Computed values

- reactant complex of the gas-phase oxygen transfer PtCl2(CO) + N2O → PtOCl2(CO) + N2, spin multiplicity 1: r²SCAN-D4//ωB97X-D3(BJ) (remark: not checked against measurements; strong spin-orbit coupling is left out) enthalpy at 298 K with respect to the infinitely separated reactants -54.7 kJ mol⁻¹
- bilayer of a-Y2O3 on top of a-SiO2, mean line of the regular O atoms inside the amorphous SiO2 in a stack: PBEsol on HSE06 geometries (remark: one small model of the interface) site-to-site standard deviation of the initial-state O 1s binding energy shift 0.18 eV
- melt-quenched amorphous InGaZnO4 (quench rate 270 K/ps), O atom (bonded to 3 In and 1 Zn; 2.95 Å from the defect) at an O vacancy (charge +2; the missing O was bonded to 1 In and 3 Zn; nearest metals Zn at 1.9 Å, Zn at 2.1 Å, In at 2.6 Å, Zn at 2.9 Å and Ga at 3.3 Å): r²SCAN (remark: not checked against measurements; a learned potential made the glass; includes a lasting rearrangement of the glass; without the cell's charged background, about 0.2 eV higher per unit of positive charge; with the core hole its sign may differ) O 1s binding energy shift in the initial-state approximation, relative to the O mean in the pristine film -0.12 eV, initial-state ΔBE(O 1s) vs. the same atom without the defect 0.05 eV
- aqueous Si–N bond cleavage in Si(NH2)3-NHSiH3 (Si3N4 cluster model) by H2O with the assistance of HF, 3 additional explicit water molecules, 1 M etchant, associative mechanism: r²SCAN-D4/SMD//B3LYP-D4 (remark: this method missed its lab check; the change with temperature is unreliable; ωB97M-V's Si-N barriers are far below those from measured etch rates) log₁₀(k_TST/s⁻¹) per bond (80 °C, [etchant] = 1 M) 7.8
- polar orthorhombic (Pca21) Hf0.5Zr0.5O2 with Mg on 3.12% of the cation sites and compensating vacancies on 1.56% of the O sites, clamped to the polar phase's (001) plane at -2% biaxial strain, in its own lowest orientation, one quasi-random Zr16Hf15MgO63 cell: LDA (remark: not checked against measurements) energy referenced to the polar Pca21 film -25.5 meV per formula unit
- 4H-SiC(000-1) covered by adsorbed hydrogen, reaction Al(CH3)3(g) + H* → Al(CH3)2* + CH4(g) (exchange with a surface group; the two bonds swap partners) at a surface C atom, in-plane supercell area of 0.98 nm²: r²SCAN+rVV10 ZPE correction to the activation energy relative to the adsorbed state -0.04 eV, ZPE correction to the TS energy (relative to separated reactants) -0.01 eV, zero-point correction to the adsorption energy of the unreacted molecule 0.04 eV, change in zero-point energy from isolated reactants to isolated products 0.04 eV
- zinc blende AlN doped with 33.3% Gd on the cation sites, zero stress, one Al32Gd16N48 special quasirandom structure (SQS): LDA (remark: not checked against measurements) lattice parameter a 4.631 Å
- an isolated pair of neutral S and Zn atoms, lowest electronic state found, relative to the separate atoms: scalar-relativistic ωB97M-V (remark: not checked against measurements) interaction energy at a separation of 0.5 Å 932.7 eV, interaction energy at a separation of 0.6 Å 521.4 eV, interaction energy at a separation of 0.7 Å 288.7 eV, interaction energy at a separation of 0.8 Å 166.9 eV, interaction energy at a separation of 0.9 Å 101.4 eV, interaction energy at a separation of 1 Å 63.91 eV
- Mg impurity at the fcc Cu Σ9[1-10](111)/(-1-15) asymmetric tilt grain boundary, A = 1.00 nm² per solute: PBEsol (remark: only its sign in r2SCAN was checked against measurements) Rice-Wang change in cleavage work per impurity atom (negative when embrittling), impurity left in place on cleavage -0.15 eV
- the reaction cyclo[C(CC)CHCHC(CH2)CHCH]* → cyclo[C(CC)CHCHC(CH)CHCH]* + H* on Ru(0001): rev-vdW-DF2 (remark: this method missed its lab check) transition-state energy relative to the adsorbed reactant 0.60 eV
- reaction LaI3(g) → LaI2(g) + I(g): PBE0-D3(BJ)//ωB97X-D3(BJ) (remark: not checked against measurements) BDE at 0 K 3.87 eV
- polar Pca2₁ phase of HfO2 with 3.12 cat.% Gd and 3.12 cat.% Nb, zero stress, one Hf30GdNbO64 special quasirandom structure (SQS): r²SCAN+rVV10 Gd effective coordination number 6.8, average length of bonds to Gd 2.283 Å, Hf effective coordination number 6.8, average length of bonds to Hf 2.132 Å, Nb effective coordination number 6.5, average length of bonds to Nb 2.046 Å
- zircon-type HfSiO4, B dopant on an O site (B_O): G0W0@r²SCAN + r²SCAN relaxation energies (remark: the host's gap may be too narrow; not converged with the cell's size; not checked against measurements) (3+/2+) CTL above the VBM 4.18 eV, (2+/+) CTL above the VBM 4.22 eV, (2-/3-) CTL above the VBM 6.15 eV
- OH- and NH-terminated β-Si3N4(0001) (6.0 OH/nm², 6.0 NH/nm²), reaction O-H* + Mo(C6H6)2 → O-Mo(C6H6)(C6H6·H)*, A = 1.50 nm² per cell: rev-vdW-DF2//r²SCAN+rVV10 (remark: r2SCAN+rVV10 missed its lab check on barriers; a lower path may exist; a structure isn't fully relaxed; the slab has a lower form) TS energy relative to separated reactants 0.86 eV
- an isolated pair of neutral Li and Ir atoms, lowest electronic state found, classical scattering by the repulsive part of the potential, by centre-of-mass energy: scalar-relativistic r²SCAN (remark: not checked against measurements) transport cross-section σ_tr at E = 100 eV 2.05 Å², transport cross-section σ_tr at E = 300 eV 1.14 Å², transport cross-section σ_tr at E = 1000 eV 0.526 Å², transport cross-section σ_tr at E = 3000 eV 0.224 Å²
- rhombohedral LaAlO3 (space group R-3c), N on O's site next to a vacancy of O, in the lowest form on its migration path: HSE06 (remark: rough, as the host's stress is far from linear; a rival form or path lies close; not checked against measurements) relaxation volume in charge state +1 with the Fermi level at the valence band maximum 1.6 Å³, relaxation volume of the defect with charge +1, electron chemical potential at the CBM 0.1 Å³
- gaseous SiMe2I2, name: diiododimethylsilane: r²SCAN-D4//ωB97X-D3(BJ) (remark: not checked against measurements) VIE 8.83 eV, adiabatic ionization potential with rearrangement of the cation 8.64 eV, EA (adiabatic) 0.93 eV, anion vertical electron detachment energy (VEDE) 2.23 eV
- non-crystalline Ga-Zn oxide of metal composition Ga:Zn = 1:5, O atom (bonded to 1 Ga and 3 Zn; 2.89 Å from the defect) at an O vacancy (charge +2; the missing O was bonded to 1 Ga and 2 Zn; nearest metals Zn at 2.0 Å, Ga at 2.0 Å, Zn at 2.5 Å, Zn at 3.2 Å and Ga at 3.2 Å): r²SCAN (remark: not checked against measurements; a learned potential made the glass; without the cell's charged background, about 0.2 eV higher per unit of positive charge; with the core hole its sign may differ) O 1s binding energy shift in the initial-state approximation, relative to the O mean in the pristine film 0.94 eV, initial-state ΔBE(O 1s) vs. the same atom without the defect 0.59 eV
- O_i defect in amorphous In-Ga oxide, cation ratio In:Ga = 1:5, where, in charge state 0, a peroxide bond joins an O with 1.99 and 2.07 Å bonds to Ga and an O with 1.88 and 2.34 Å bonds to Ga, E_F at the conduction band bottom, referenced to half the energy of O2: HSE06 (remark: a learned potential made the glass; not checked against measurements, and a related check on crystals missed; a single hole may be bound too weakly; one site in one model; a lower form of another sort isn't counted) E^f (q = -1) -0.61 eV
- Si, H-Sn pair (H_i–Sn_Si), charge 0, spin 1/2, about C3v symmetry, nucleus: Si with 3 Si at 2.34 to 2.35 Å and 1 Sn at 2.55 Å, 2.55 Å from the atom with the most spin, mean of 3 alike: HSE06 (remark: this charge is never the stable one; sensitive to the k-mesh) Voronoi atomic spin population ρ 0.035 electrons, net s-electron spin within the atom's projector augmented-wave sphere 0.001 electrons, p-orbital spin population in the atom's PAW sphere 0.010 electrons, N_d↑ − N_d↓ in the atom's PAW sphere 0.002 electrons
- reactant complex of the gas-phase reaction CH3C(O)OH + Si(OH)(OSiH3)3 → H2O + Si(OSiH3)3(OC(O)(CH3)), singlet; second reactant: a molecular model of a lone silanol; surface modeled: silica: PBE0-D3(BJ)//ωB97X-D3(BJ) (remark: not checked against measurements) enthalpy at 298 K with respect to the infinitely separated reactants -42.9 kJ mol⁻¹
- an O vacancy near the interface of SiO2 on GaN(1-100), 5.4 Å into the amorphous SiO2 from interface 2, at a site bonded to 2 Si: HSE06 (remark: one site in one model) net spin magnetic moment in charge state +2 0.00 Bohr magnetons, shortest Si–Si internuclear distance across the vacancy with defect charge q = +2 4.59 Å
- gas-phase reaction MoO2Br2 + Si(NH2)4 → MoO2(NHSi(NH2)3)Br + HBr, second reactant: a molecular model of an amino group; surface modeled: silicon nitride: ωB97X-D3(BJ) r(H–Br) for the bond formed in the second product 1.42 Å, Mayer bond order between the newly bonded H and Br atoms in the second product 0.99
- the aqueous equilibrium [Ni(H3SiO4)(H2O)5]⁺ ⇌ [Ni(H3SiO4)(OH)(H2O)4] + H⁺, ligand, in any protonation state: silicate: ωB97M-V/SMD//B3LYP-D4 with 12 explicit outer waters (remark: this method missed its lab check; the method's mean absolute error on like measurements is 1.6 log units) −log K_a at 25 °C 9.0, standard Gibbs free energy of reaction at 25 °C 51.2 kJ mol⁻¹
- CH3C(CH2)(CH3)NH2 adsorbed on the Rh(111) surface: rev-vdW-DF2 shortest C–Rh bond length between adsorbate and surface 2.10 Å, shortest N–Rh bond length between adsorbate and surface 2.13 Å, longest C-C bond length in the adsorbate 1.54 Å, adsorbate C–N bond length 1.51 Å
- 1,3-dimethylimidazol-2-ylidene adsorbed on amorphous SiO2 with 4.1 OH per nm², molecular adsorption, coverage 0.69 nm⁻²: r²SCAN+rVV10 (remark: one small patch, and a learned potential made the glass; the surface is metastable, as it has a lower form; at best metastable, as a reacted form is lower in r2SCAN+rVV10) shortest bond from adsorbate C to surface Si 1.95 Å, maximum change in C–N bond length upon adsorption -0.019 Å
- a-TiO2 with an OH site density of 4.1 sites/nm², reaction O-[C5H13O2Si]* + MoO2Cl2 → O-MoOCl2(O[C5H13O2Si])* at a full inhibitor layer of trimethoxy(propyl)silane (bound by Si(nPr)(OMe)3 + H* → SiC5H13O2* + CH4O; 2.0 per nm²), A = 1.46 nm² per cell: HSE06-D3(BJ)//r²SCAN+rVV10 (remark: not checked against measurements; one patch of a glass that a learned potential made) energy of the adsorbed products relative to the separated reactants -0.69 eV
- WSi2 (space group No. 139), Ge randomly substituted for Si, defect-to-lattice-site ratio 5.8:100, corresponding to 9% of the silicon positions: LDA on PBEsol geometries electronic density of states at the Fermi energy, N(E_F) 0.098 states/(eV atom)
- W-S vacancy pair on neighboring sites in free-standing single-layer 2H-WS2: r²SCAN+rVV10 charge state with the lowest formation energy at midgap E_F 0.00 e
- O-deficient site (V_O) with added N close to the a-SiO2/a-InGaZnO4 interface, distance from interface 1 into the amorphous InGaZnO4: 0.8 Å: HSE06 (remark: one site in one model; a metastable level; the glass itself may hold the carrier; includes a wider rearrangement of the stack; this method missed its lab check) thermodynamic transition level ε(+3/+2) relative to the valence band maximum of amorphous InGaZnO4 2.51 eV, thermodynamic transition level ε(+2/+1) relative to the valence band maximum of amorphous InGaZnO4 2.01 eV
- 5-layer stack of GaSe in AbbA CaaC AbbA CaaC AbbA stacking, stacking sequence read from the bottom up, capital letters denote anions: HSE06-D3(BJ) on r²SCAN+rVV10 geometries (remark: not checked against measurements) change in electrostatic potential from the bottom vacuum to the top vacuum 0.0 mV, out-of-plane dipole moment per unit area P_2D (positive upward) 0.000 pC/m
- [ReO3Cl(H2O)2] in aqueous solution, singlet octahedral complex: ωB97M-V/SMD//B3LYP-D4 with 12 explicit outer waters total outer-water charge (IAO) 0.26 e